Simulation summary

1T-RhTe2 (P-3m1) (orbitals: Rh Te) was studied in r²SCAN+rVV10, where its share of Rh s in the states at a free layer's Fermi level equals 0.00 %, its share of Rh d in the states at a free layer's Fermi level equals 31 %, its share of Te s in the states at a free layer's Fermi level equals 1 % and its share of Te p in the states at a free layer's Fermi level equals 66 %.